DFT results

compound, symmetry, case, method, remark, result
TaNbWMo, "P4mm, #99", -, optB88-vdW, -, N(E) within ~0.2 eV of E_F 0.607 states/eV per atom; average Fermi velocity 7.201 10⁵ m/s
Ag9Li, P4/mmm, -, SOGGA, doubtful, N(E) within ~0.2 eV of E_F 0.249 states/eV per atom
L12 TiCo3, -, -, r2SCAN+SOC, doubtful, N(E) within ~0.2 eV of E_F 0.836 states/eV per atom; maximum site-projected spin moment 1.268 μ_B; magnitude of the largest atomic orbital magnetic moment 0.056 μ_B
CaYS2, "P4/mmm, #123", -, HSE, -, N(E) within ~0.2 eV of E_F 0.222 states/eV per atom; average Fermi velocity 10.29 10⁵ m/s
BaMg4Ga2Sn, "P4/mmm, #123", -, GGA-PBEsol, -, N(E) within ~0.2 eV of E_F 0.340 states/eV per atom; shear modulus (VRH average) 28.75 GPa; aggregate Young's modulus Y (VRH) 70.23 GPa; second-order elastic constant C11 77.19 GPa; second-order elastic constant C12 23.00 GPa; second-order elastic constant C13 25.95 GPa
RuNi2Al3, "P4/mmm, #123", -, r²SCAN, -, N(E) within ~0.2 eV of E_F 0.347 states/eV per atom; shear modulus (VRH average) 108.4 GPa; aggregate Young's modulus Y (VRH) 272.6 GPa; second-order elastic constant C11 286.9 GPa; second-order elastic constant C12 147.1 GPa; second-order elastic constant C13 118.8 GPa
HfMo3N4, "Pm-3m, #221", fixed HfTi3N4 cell, PBEsol+SOC, -, N(E) within ~0.2 eV of E_F 0.712 states/eV per atom
Al3W2V, "P4/mmm, #123", -, r2SCAN+SOC, doubtful, N(E) within ~0.2 eV of E_F 0.869 states/eV per atom
MoPt2, "Immm, #71", -1% uniaxial strain parallel to [010], OFR2, -, N(E) within ~0.2 eV of E_F 0.618 states/eV per atom; average Fermi velocity 5.236 10⁵ m/s; E_strained − E_unstrained 1.307 meV per atom; axial stress under uniaxial loading (tensile positive) -2.716 GPa
MoPt2-type VPt2, -, -, PBEsol+SOC, -, N(E) within ~0.2 eV of E_F 0.704 states/eV per atom
NiTeSe4, P-1, -, GGA-PBEsol, -, N(E) within ~0.2 eV of E_F 0.546 states/eV per atom
Mg2PdSi2, P4/mbm, -, GGA-PBEsol, -, N(E) within ~0.2 eV of E_F 0.347 states/eV per atom
InNiVBr6, P312, -, HISS, not the ground state, N(E) within ~0.2 eV of E_F 0.020 states/eV per atom; maximum site-projected spin moment 2.694 μ_B
CaLaGa4, "Imm2, #44", -, vdW-DF-C09, -, N(E) within ~0.2 eV of E_F 0.491 states/eV per atom
ordered W1.5Mo0.5Ru, "Cmmm, #65", fixed Nb3MoRu2 cell, MS0, -, N(E) within ~0.2 eV of E_F 0.898 states/eV per atom
Hf2ZrSe2Te4, P3m1, -1.6% uniaxial strain along [11-20], rVV10, -, N(E) within ~0.2 eV of E_F 0.250 states/eV per atom; E_strained − E_unstrained 1.581 meV per atom; axial stress under uniaxial loading (tensile positive) -1.051 GPa
TiGaAl2, "I4/mmm, #139", -, GGA-PBEsol, -, N(E) within ~0.2 eV of E_F 0.395 states/eV per atom; average Fermi velocity 5.179 10⁵ m/s; shear modulus (VRH average) 88.04 GPa; aggregate Young's modulus Y (VRH) 209.5 GPa; second-order elastic constant C11 201.6 GPa; second-order elastic constant C12 101.5 GPa
MnFeNiGa, "F-43m, #216", at 5 GPa, PBEsol+SOC, -, N(E) within ~0.2 eV of E_F 0.623 states/eV per atom; maximum site-projected spin moment 2.737 μ_B; magnitude of the largest atomic orbital magnetic moment 0.021 μ_B
Lu2PbI2, "R-3m, #166", (0001)-plane biaxial strain: -2.25%, DFT-LDA, -, N(E) within ~0.2 eV of E_F 0.230 states/eV per atom
Sn2C3, I-4m2, -, revTPSS, -, N(E) within ~0.2 eV of E_F 0.070 states/eV per atom
Nb3Ru, "Immm, #71", -, MS-PBEl, -, N(E) within ~0.2 eV of E_F 0.594 states/eV per atom; average Fermi velocity 5.524 10⁵ m/s
2H-VSe2, P63/mmc, -, DFT-LDA, doubtful, N(E) within ~0.2 eV of E_F 0.762 states/eV per atom
MnGa, "Pm-3m, #221", -, GGA-PBEsol, -, N(E) within ~0.2 eV of E_F 0.846 states/eV per atom; average Fermi velocity 3.032 10⁵ m/s; spin polarization around the Fermi energy -70.48 %; maximum site-projected spin moment 1.819 μ_B
YAgAl, "P-62m, #189", fixed YCuAl cell, LAK, -, N(E) within ~0.2 eV of E_F 0.454 states/eV per atom